DFT results

| compound | functional | remark | result |
|---|---|---|---|
| MoS₂/WTeS heterobilayer | HSE06 with r²SCAN's spin-orbit shift | - | theoretical bandgap of WTeS 1.65 eV; theoretical bandgap of MoS₂ 2.07 eV |
| PbFI/MoO₃ heterobilayer | HSE06 with r²SCAN's spin-orbit shift | unreliable, as it has next to no gap | theoretical bandgap of MoO₃ 3.04 eV; theoretical bandgap of PbFI 2.77 eV |
| HfS₂/ZrS₂ heterobilayer | HSE06 with r²SCAN's spin-orbit shift | - | theoretical bandgap of ZrS₂ 1.98 eV; theoretical bandgap of HfS₂ 2.01 eV |
| PtSSe/WSSe heterobilayer | HSE06 with r²SCAN's spin-orbit shift | - | theoretical bandgap of WSSe 1.90 eV; theoretical bandgap of PtSSe 2.11 eV |
| ZrS2 on CdPSe3 | HSE06 with r²SCAN's spin-orbit shift | - | theoretical bandgap of CdPSe₃ 2.37 eV; theoretical bandgap of ZrS₂ 1.98 eV |
| PbBi₂Te₄/phosphorene heterobilayer | HSE06 with r²SCAN's spin-orbit shift | - | theoretical bandgap of phosphorene 1.55 eV |
| GaSe on WSSe | HSE06 with r²SCAN's spin-orbit shift | - | theoretical bandgap of WSSe 1.90 eV; theoretical bandgap of GaSe 2.98 eV |
| ZrS₂/WSi₂N₄ heterobilayer | HSE06 with r²SCAN's spin-orbit shift | unreliable, as it has next to no gap | theoretical bandgap of WSi₂N₄ 2.73 eV; theoretical bandgap of ZrS₂ 1.98 eV |
| MoSSe/WSe₂ heterobilayer | HSE06 with r²SCAN's spin-orbit shift | - | theoretical bandgap of WSe₂ 1.72 eV; theoretical bandgap of MoSSe 1.94 eV |
| PtSeS/MoSTe heterobilayer | HSE06 with r²SCAN's spin-orbit shift | unreliable, as it has next to no gap | theoretical bandgap of MoSTe 1.49 eV; theoretical bandgap of PtSeS 2.11 eV |
| PtS₂/WSSe heterobilayer | HSE06 with r²SCAN's spin-orbit shift | - | theoretical bandgap of WSSe 1.90 eV; theoretical bandgap of PtS₂ 2.62 eV |
| MoSSe/W₀.₅Mo₀.₅Se₂ heterobilayer | HSE06 with r²SCAN's spin-orbit shift | - | theoretical bandgap of W0.5Mo0.5Se2 1.76 eV; theoretical bandgap of MoSSe 1.94 eV |
| PtSTe/PtS₂ heterobilayer | HSE06 with r²SCAN's spin-orbit shift | - | theoretical bandgap of PtS₂ 2.62 eV; theoretical bandgap of PtSTe 1.23 eV |